{"compound": "trigonal HfTiN (hafnium titanium nitride)", "space_group": "P3m1", "system": "(11-20) slab, 6.2-Å-thick slab", "method": "HSEsol", "calculated band gap [eV]": 0.00}
{"compound": "VHf2Se6", "space_group": "P-31m", "method": "PBEsol+DMFT", "max. long-lived d moment (PM state) [μB]": 1.366, "maximum equal-time d-shell moment [μB]": 2.104, "quasi-particle mass in units of the bare band mass": 2.192}
{"compound": "Sr2ZnO2I2", "space_group": "I4/mmm", "system": "sheet, 3 layers", "method": "rVV10", "CBM effective mass [m_e]": 0.31}
{"compound": "HP3-SiS2", "system": "point defect Ru_Si, 1/8 substitution", "method": "DFT (PBEsol)", "onset of the high-absorption region (α ≥ 10/μm) [eV]": 1.996, "spectral reflectance at 589 nm [%]": 26.57, "n(589 nm)": 3.011, "absorption index k at 589 nm": 0.561, "n(193 nm)": 2.227, "absorption index k at 193 nm": 2.018}
{"compound": "Hf5Fe2Au", "space_group": "I4/mcm", "method": "r²SCAN+rVV10", "density of states within about 0.4 eV of the Fermi energy [states/eV per atom]": 0.796}
{"compound": "scheelite-type SrMoO4", "method": "DD-r²SCANH", "calculated width of the largest electronic gap close to EF [eV]": 6.884, "calculated energy separation between the highest filled and lowest empty states [eV]": 6.884}
{"compound": "tetragonal CrPt5As (chromium platinum arsenide)", "space_group": "P4/mmm", "method": "HLE17", "density of states within about 0.4 eV of the Fermi energy [states/eV per atom]": 0.668, "spin polarization ratio near the Fermi energy [%]": 52.75, "largest local magnetic moment (spin contribution) [μB]": 3.865}
{"compound": "rhombohedral Au8AgZn6 intermetallic", "space_group": "R-3", "system": "(10-11) slab, 11.9-Å-thick slab", "method": "DFT (PBEsol)", "density of states within about 0.2 eV of the Fermi energy [states/eV per atom]": 0.277}